Computed values

| Crystal | Space group | System | Method | Result |
|---|---|---|---|---|
| RbH2I3O9 | P1, no. 1 | - | r2SCAN with HSE06 band edges | p-type doping limit above the VBM 1.23 eV; depth of the n-type pinning level below E_C 2.31 eV |
| CdInPS | R3m, no. 160 | F_S center | r2SCAN+rVV10 with HSE06 band edges | transition level ε(1-/1+) measured from the VBM 1.37 eV; transition level ε(1-/1+) measured down from the CBM 0.21 eV |